Computed values

Within DFT-r2SCAN, Li2NiIn2O5 in No. 15 is found to have a formation energy per atom of -1.77 eV/atom.
Y5Ga2Pb13 in No. 6 (non-spin-polarized) was studied in DFT-r2SCAN, where its formation energy per atom equals -0.37 eV/atom.
Within DFT-HSE06, LaBi3Ge3Se9S3 in No. 161 is found to have a calculated E_g (direct) of 1.91 eV.
GaMoF6 in No. 148 was studied in r²SCAN+U+rVV10 (remark: the magnetic order is undecided), where its largest atomic magnetic moment equals 1.77 Bohr magnetons, its saturation magnetisation μ_0M_s equals 0.00 T and its energy advantage of parallel spin alignment over the best alternative arrangement equals 0.0 meV per magnetic atom.
Within r²SCAN+rVV10, the (100) surface of Ga3GeSbAs2 in Pmn21 is found to have a surface energy of 0.82 J/m2.
AgNbO3 in No. 26 was studied in MS2, where its magnetic moment equals 0.00 μB/atom.
MgGeN2 in No. 115 (temperature: 300, mass of: Mg, mass: 65.4) was studied in Boltzmann equation in PET-MAD, on a structure that the potential relaxed and DFT didn't, with Mg's mass set to 65.4, where its MLIP-BTE ⟨κ_l⟩ at 300 K with one element assigned a different mass equals 92.22 W/mK, its largest eigenvalue of the κ_l tensor at 300 K (Peierls–Boltzmann equation, machine-learned force field, mass of one species rescaled) equals 97.66 W/mK, its lowest directional κ_L at 300 K from the phonon Boltzmann transport equation using a machine-learning interatomic potential, with one element's mass modified equals 81.35 W/mK, its ratio of maximum to minimum directional lattice thermal conductivity at 300 K from the Boltzmann transport equation with a machine learning potential and a modified atomic mass for one element equals 1.20, its average κ_L at 300 K without isotope scattering (MLIP, BTE, one element's mass altered) equals 128.29 W/mK and its mean frequency-normalised phonon broadening at 300 K from Boltzmann transport using an ML force field with one element's atomic mass artificially changed equals 0.30 %.
PaOsGe in Pnma was studied in DFT-r2SCAN, where its elastic shear modulus equals 50 GPa and its Young modulus equals 135 GPa.
Pt12Ga3Sb in No. 123 was studied in DFT-r2SCAN, where its bulk modulus B equals 232 GPa.
Within r²SCAN+U, TiTa2O6 in No. 136 (non-spin-polarized) is found to have a crystallographic density D_x of 8.09 g/cm³.
Mg7ZnO8 (1 1 0) in No. 123 was studied in DFT-r2SCAN, where its surface energy equals 1.05 J/m2.
Within DFT-r2SCAN, MoRe3B4 in No. 156 is found to have a bulk modulus B of 339 GPa.
Within DFT-r2SCAN, TiAl5 (0 1 1) in No. 10 is found to have a WF of 4.26 eV.
Within DFT-r2SCAN, LaMo6Se8 in R-3 is found to have a formation energy per atom of -0.89 eV/atom.
MoFeSi in No. 216 was studied in r²SCAN+rVV10, where its bulk modulus B equals 240 GPa.
Within DFT-r2SCAN, NaRhS2 (10-14) in No. 166 is found to have a surface energy of 0.64 J/m2.